Formula, Symmetry, Case, Functional, Result
trigonal Ba3ZrCr2O9, #164, "neutral interstitial Li (Li_i), 30-atom supercell", r2SCAN, density of states within about 0.4 eV of the Fermi level 0.308 states/eV per atom; spin polarisation near the Fermi level 99.99 %; net spin moment of the cell 9 μB; largest spin moment on one atom 2.106 μB
Ga5AlAs2Sb4, Pm, "neutral Sb vacancy (site 3 of 4), 24-atom cell, from the pure elements", r2SCAN, formation energy 3.03 eV